DFT results

GGA-PBE gives PdNi4 (space group R-3m) (spins ferromagnetic) a magnetic moment of 0.56 μ_B/atom.
GGA-PBE predicts that Ir (space group No. 229) (remark: doubtful) has a magnetic moment of 0.48 μ_B/atom.
r²SCAN predicts that HfFe₂SrO₆ (space group No. 146) (+3% biaxial strain in the (0001) plane, other dimensions held) has a magnetic moment of 0.00 μ_B/atom.
GGA-PBE gives Sr2RuBiO6 (space group P4/mmm) a magnetic moment of 0.20 μ_B/atom.